| Formula | System | Theory | Remark | Log10 of the uptake rate on Ru(0001) over that on HfO2 (150 °C) | Log10 of the uptake rate on Ru(0001) over that on HfO2 (250 °C) |
|---|---|---|---|---|---|
| bare ruthenium(0001) versus amorphous HfO2, OH coverage 6.7 nm⁻² | initial uptake of HfI4 after the inhibitor (dimethylamino)trimethylsilane (100 Pa; a full layer wherever it stays), precursor at 10 Pa | transition-state theory on r2SCAN+rVV10 (no better than guessing on published processes) | this method missed its lab check on sticking probabilities; first steps on ideal surfaces, not a film's selectivity; one patch of a glass that a learned potential made; this approach missed its lab check on selectivity; uptake on HfO2 is rough; uptake on Ru(0001) is rough | 4.8 | 4.5 |